## CaSiTeO$_{6}$ [P312]
DFT (r2SCAN) results
principal component of the electric field gradient at the calcium site: -2.10 ×10²¹ V/m²
electric field gradient asymmetry η at the calcium nucleus: 0.00
magnitude of e²qQ/h at the Ca site: 2.07 MHz
maximum calcium nuclear quadrupole resonance (NQR) frequency: 0.443 MHz
principal component of the electric field gradient at the silicon site: 0.28 ×10²¹ V/m²
electric field gradient asymmetry η at the silicon nucleus: 0.00

## NiFeTa$_{4}$O$_{12}$ [Cmmm]
hybrid DFT (HSE06) results
magnitude of the largest Fe magnetic moment within atomic spheres: 3.49 μ_B
magnitude of the largest Ni magnetic moment within atomic spheres: 1.73 μ_B